DFT results

PBEsol predicts that Ru11Rh (Amm2, #38) (remark: without LO-TO splitting) has a highest zone-center phonon of 272 cm-1.

SevenNet-0 (machine-learned potential) predicts that Sr2HfTiO6 (I4/m) (remark: without LO-TO splitting) has a highest zone-center phonon of 793 cm-1.

PBEsol gives WMo2Si6 (C222, #21) ([010] axis strained by -4.5%, remaining dimensions unchanged) (remark: without LO-TO splitting) a highest zone-center phonon of 465 cm-1.

r2SCAN gives ordered Mg0.5Hg0.5Se0.5Te0.5 (R3m, #160) ([1-100] axis strained by -4.5%, remaining dimensions unchanged) (remark: without LO-TO splitting) a highest zone-center phonon of 272 cm-1.

PBE+U+SOC gives LiCuClBr (P3m1, #156) (remark: without LO-TO splitting) a highest zone-center phonon of 341 cm-1.

PET-OMAD-S (machine-learned potential) gives Be (P63/mmc) (+0.8% biaxial strain in the (0001) plane) (remark: without LO-TO splitting) a highest zone-center phonon of 694 cm-1.

r2SCAN predicts that Ti3Mo (Fm-3m, #225) (remark: doubtful; without LO-TO splitting) has a highest zone-center phonon of 259 cm-1.

PBE predicts that ordered Sr0.5Ca0.5O (P-6m2, #187) (remark: without LO-TO splitting) has a highest zone-center phonon of 480 cm-1.